{"compound": "trigonal HgMn3Se3Te", "space_group": "P3m1, no. 156", "system": "FM", "method": "PBEsol+U", "magnetic moment [Bohr magnetons per atom]": 1.88}
{"compound": "rhombohedral Al2Co3", "space_group": "R-3m, no. 166", "system": "uniaxial [0001] strain of +0.8%", "method": "r2SCAN", "magnetic moment [Bohr magnetons per atom]": 0.69}